First-principles data

According to PBEsol + Landauer transport, the Σ67 (972)[-111] symmetric tilt grain boundary in bcc Mo (remark: the same calculation in r2SCAN missed its lab check) has an area-specific resistance of 0.731 fΩ m², an average reflection probability R of 47.2 % and a Landauer G/A of 0.6452 ×10¹⁵ S/m². According to PBEsol ΔSCF on r2SCAN geometries, C on O's site next to a vacancy of O in alpha-Al2O3 (space group R-3c) (charge +2, atom: Al with 4 O at 1.80 to 2.09 Å and 1 C at 1.96 Å, 2.0 Å from the defect) (remark: such values missed their lab check, which had only other elements) has an Al 2p BE shift vs. pristine crystal of 0.19 eV. At the r2SCAN+rVV10 level, the etch step (*O)2SiF2 + CH3F(g) → (*O)SiF3 + *OCH3 (CH3F breaking the Si-O back bond) on a-SiO<sub>2</sub> surface at a coverage of 4.1 F nm⁻² (at the Si that starts bonded to F at 1.56, F at 1.58, O at 1.60 and O at 1.61 Å, whose 1.61 Å bond breaks, 1.45 nm² cell) (remark: one patch of a glass that a learned potential made; one site of one small amorphous model; the surface is metastable, as it has a lower form; charges from the smooth valence density) shows a net charge of the gas-derived atoms at the transition state from Bader analysis of -0.09 e and a total Bader charge of the gas-derived atoms in the adsorbed product state of -0.21 e. At the RPBE ΔSCF on r2SCAN+rVV10 geometries level, a Si atom (bonded to 3 H and N, and to Ru of the surface) of intact adsorbed SiH3(NiPr2) on Ru(0001), with a quarter layer of O in hcp hollows (2×2) (coverage 0.99 per nm²) (remark: its lab check passed, but had no case like this; at best metastable, as a reacted form is lower) shows a Si 2p3/2 BE (vs. E<sub>F</sub>, one-point calibration to experiment) of 100.55 eV. According to r2SCAN-D4/SMD//B3LYP-D4 with no outer waters, the ligand exchange [Au(H<sub>2</sub>O)<sub>2</sub>]⁺ + C<sub>2</sub>H<sub>8</sub>N<sub>2</sub> → [Au(C<sub>2</sub>H<sub>9</sub>N<sub>2</sub>)(OH)]⁺ + H<sub>2</sub>O in water (ligand, in any protonation state: ethylenediamine) (remark: the same calculation in ωB97M-V/SMD missed its lab check; the method's mean absolute error on like measurements is 8.8 log units) has a common logarithm of the equilibrium binding constant at 25 °C of 20.6. At the PBEsol ΔSCF on r2SCAN+rVV10 geometries level, an F atom (in a molecule with no bond to the surface; bonded to C; one of 3 alike) of intact adsorbed CHF3 on bare a-InGaZnO<sub>4</sub> surface (coverage 0.86 per nm²) (remark: not checked against measurements; one small patch, and a learned potential made the glass) shows a F 1s core-electron binding energy shift (ΔCEBE) relative to F bound to C in an isolated CHF<sub>3</sub> molecule of -0.51 eV. According to r2SCAN+rVV10, a wurtzite ZnO(0001) film sandwiched between two Pt(111) electrodes under short-circuit boundary conditions (8 cation planes thick, fcc Pt strained to fit the film, abrupt single-domain model, at the interface that the polarization points away from) (remark: not checked against measurements) has a d<sub>int</sub> (last cation plane of the film to first plane of the electrode) of 2.71 Å, a rumpling of the electrode's first atomic plane of 0.26 Å, a Q<sub>Bader</sub>/A of the electrode's nearer half of 1.98 e/nm², a Bader atomic charge averaged over the film's outermost O atoms of -1.13 e and a Δz<sub>max</sub> of the film's O beyond its outermost cations of 0.59 Å. At the optB88-vdW//rev-vdW-DF2 level, SiI2OC(CH3)(CHC(CH3)(O)) adsorbed on Si-terminated CoSi2(111) (remark: the same calculation in rev-vdW-DF2 missed its lab check) shows a formation energy against CH<sub>4</sub>(g), H<sub>2</sub>O(g), SiH<sub>4</sub>(g), HI(g) and H<sub>2</sub>(g) of 1.19 eV.